compound & functional & shortest adatom–Ru bond length at the global-minimum site [Å] & zad − z_top(clean) at the lowest-energy site [Å] & Bader charge at the most stable site [e] & size of the adatom's Hirshfeld spin moment at its lowest-energy binding site [μ_B] & energy of the hcp hollow relative to the fcc hollow [eV] \\
\hline
Ta/Ru(0001) (single adatom) & r2SCAN+rVV10 & 2.39 & 1.79 & 0.88 & 0.00 & -0.459 \\